DFT results

An O atom (bonded to 1 In, 2 Ga and 1 Zn at 1.93 to 2.28 Å) in amorphous InGaZnO4 (cooled at 3 K/ps) (defect-free, quenched sample 3) was studied in r2SCAN with semicore states (remark: such values missed their lab check; a learned potential made the glass), where its C_Q(¹⁷O) equals 3.45 MHz.